Simulation summary

ScRuIn (space group Cmcm) by DFT-r2SCAN -> interband ε2 (0.5 eV) 39, interband ε2 (0.75 eV) 39, interband ε2 (1 eV) 32, interband ε2 (1.25 eV) 33, interband ε2 (1.5 eV) 24, interband ε2 (2 eV) 22
Ga1 Hf1 Pd2 (space group Pmmn, #59) by DFT-r2SCAN -> interband ε2 (3 eV) 15, interband ε2 (5 eV) 11
Au2 Mg3 Pt1 Y3 (space group P-62m, #189) by DFT-r2SCAN -> interband ε2 (3 eV) 6.7, interband ε2 (5 eV) 5.9
Au1 Cu6 Ga2 (space group Immm, #71) by DFT-r2SCAN -> interband ε2 (3 eV) 8.3, interband ε2 (5 eV) 6.2